DFT results

At the AM05 level, orthorhombic SrLa$_{2}$Mg$_{3}$Pd$_{6}$Hg$_{3}$ in F222, #22 shows a near-Fermi-level density of states (DOS, window half-width ≈ 0.4 eV) of 0.494 states/eV per atom.
According to HSE06, Ta substituting for Ti in Ti2Rh5Si in Pbam (12.5% Ta) has a near-Fermi-level density of states (DOS, window half-width ≈ 0.4 eV) of 0.273 states/eV per atom.
At the rev-vdW-DF2 level, monoclinic La$_{2}$ScZrAs$_{4}$ in P2/m, #10 shows a near-Fermi-level density of states (DOS, window half-width ≈ 0.4 eV) of 0.293 states/eV per atom.
According to HSE06, tetragonal MgWRh$_{6}$ in P4/mmm, #123 has a near-Fermi-level density of states (DOS, window half-width ≈ 0.4 eV) of 0.525 states/eV per atom.